Simulation summary

According to hybrid DFT (HSE06), silicon-site beryllium paired with silicon-site vanadium in 4H-silicon carbide (4H polytype, charge -2, spin 1/2, on the hexagonal site of Si and the quasi-cubic site of Si, about Cs symmetry, nucleus: V with 4 C at 1.85 to 2.09 Å, part of the defect and with the most spin) (remark: not checked against measurements) has a quadrupole coupling constant e²qQ/h for ⁵¹V of -5.36 MHz and a quadrupolar asymmetry parameter ηQ of 0.52.